{"compound": "MgZnO₂", "space_group": "P3m1", "system": "-3% strain applied along the [0001] axis", "method": "PBE", "static εr": 7.9}